MACE-MPA-0 (machine-learned potential) run on barium strontium manganese oxide Ba₂SrMn₂O₈ [R3̄m], -0.75% biaxial strain in the (0001) plane (remark: without LO-TO splitting) finished: highest Γ-point phonon frequency = 839 1/cm
HLE17 run on Ir-Cu compound IrCu₇ [Fm3̄m] finished: near-Fermi-level density of states (DOS, window half-width ≈ 0.2 eV) = 0.304 states/eV per atom
MGGAC run on distrontium germanide [Fm3̄m] finished: calculated Eg = 0.78 eV
r²SCAN+rVV10 run on Pb4Ge3Si3 [Imm2] finished: near-Fermi-level density of states (DOS, window half-width ≈ 0.2 eV) = 0.126 states/eV per atom
rev-vdW-DF2 run on BAlNAs [R3m] (remark: doubtful: it includes the strain energy of another functional's geometry) finished: heat of formation = -0.25 eV atom⁻¹
r²SCAN run on Ga5Sb2As3 [Cm] finished: average distance d_avg from Ga to the 4 nearest atoms = 2.537 Å
r²SCAN+D3(BJ)-ATM run on RbTlO [R3m] (remark: without LO-TO splitting) finished: highest Γ-point phonon frequency = 351 1/cm
PBEsol run on Sr-Mg-Hf-Pt compound SrMgHfPt₂ [I4̄m2] finished: heat of formation = -0.77 eV atom⁻¹
B1WC run on BiSbSTeSe [Cm], +2% biaxial strain in the (100) plane, other dimensions held finished: calculated Eg = 0.76 eV
r²SCAN+D3(BJ)+SOC run on Ta-Mo compound Ta₂Mo₃ [I4/mmm], on the lattice of W2Mo3 finished: near-Fermi-level density of states (DOS, window half-width ≈ 0.2 eV) = 0.492 states/eV per atom
PBEsol run on Zn6S2TeSe3 [P1], -0.75% uniaxial strain along [001] finished: static dielectric constant ε0 = 10.3
AM05 run on lanthanum palladium arsenide LaPdAs [F4̄3m] finished: calculated Eg (direct) = 0.839 eV